Simulation summary

We ran rev-vdW-DF2 on AlH2(N(CH3)3) on W(110) (remark: some starts fell apart, so it may be short-lived) and found that its shortest Al-W distance (adsorbate Al, surface W) is 2.59 angstrom, its shortest H-W distance (adsorbate H, surface W) is 1.85 angstrom, its r(Al–N) within the adsorbate is 2.00 angstrom, its r(C–N) within the adsorbate is 1.49 angstrom and its r_max(Al–H), adsorbate-internal bonds is 1.84 angstrom.